Calculated properties

Formula & System & Method & Remark & Orders of magnitude in uptake-rate ratio, TiSi2(001) over SiO2, at 250 °C \\
\hline
bare C54-TiSi2(001) vs. a-SiO2 (4.1 OH/nm²) & initial uptake of MoCl5 after the inhibitor bis(dimethylamino)dimethylsilane (100 Pa; a layer with a one-molecule gap in each cell wherever it stays), precursor pressure at the surface 10 Pa & transition-state theory on optB88-vdW//r2SCAN+rVV10 (no better than guessing on published processes) & r2SCAN+rVV10 missed its lab check on sticking probabilities; first steps on ideal surfaces, not a film's selectivity; one patch of a glass that a learned potential made; the slab has a lower form; this approach missed its lab check on selectivity & 4.1 \\